ordered Mo0.5W0.5GeSi [Cmm2, No. 35] (m/n superlattice, m = 2, n = 2) was studied in r²SCAN, where its formation energy per atom equals -0.16 eV per atom.

Within PET-OMat-S (machine-learned potential), LiCuClBr [Pm, No. 6] (m/n superlattice, m = 1, n = 1) is found to have a formation energy per atom of -1.13 eV per atom.

Within PET-OMat-S (machine-learned potential), Mg2Cu2SnSb [Pmn21, No. 31] (m/n superlattice, m = 2, n = 2) is found to have a formation energy per atom of -0.22 eV per atom.

Within GGA-PBE, BaNi2As2 [C2/m, No. 12] is found to have a formation energy per atom of -0.66 eV per atom.

Within SevenNet-0+D3(BJ) (machine-learned potential), ordered Cd0.5Hg0.5Te [P3m1, No. 156] is found to have a formation energy per atom of -0.23 eV per atom.

TaInSeS [Pmc21] (2 + 2 superlattice) was studied in MACE-MPA-0 (machine-learned potential), where its formation energy per atom equals -0.77 eV per atom.

TaMoW6 [R-3m, No. 166] (m/n superlattice, m = 1, n = 1) was studied in PET-OMAD-S (machine-learned potential), where its formation energy per atom equals -0.05 eV per atom.

Within MACE-MPA-0+D3(BJ) (machine-learned potential), a 2D sheet of MoSTe is found to have a formation energy per atom of -0.46 eV per atom.

FeCoPtNi [R3m] was studied in r²SCAN (remark: doubtful: it includes the strain energy of another functional's geometry), where its formation energy per atom equals -0.01 eV per atom.

ordered Zn0.25Cd0.25Hg0.5S [Pm, No. 6] (m/n superlattice, m = 1, n = 1) was studied in PET-MAD-S 1.6 (machine-learned potential), where its formation energy per atom equals -0.56 eV per atom.

Within r²SCAN, SnPbSeS [P4/mmm] is found to have a formation energy per atom of -0.53 eV per atom.

Within PBE+D3(BJ), ordered Hf0.5Zr0.5SSe [Pm, No. 6] is found to have a formation energy per atom of -1.52 eV per atom.